Calculated properties

A C_O-Cl_O pair in β-Ga2O3 was studied in HSE06 (remark: C_O–Cl_O(+5) may not be converged; the host may rearrange around C_O–Cl_O(+5); shallow levels aren't counted), where its maximum stable charge equals 5 e.
Within r2SCAN+rVV10 with HSE06 band edges, the point defect Li_Mg in Na14Mg2Te9 [P-3] (remark: further charges may be stable) is found to have an acceptor ionization energy (0/−) of 1.09 eV and a (0/−) charge transition level below the CBM of 1.94 eV.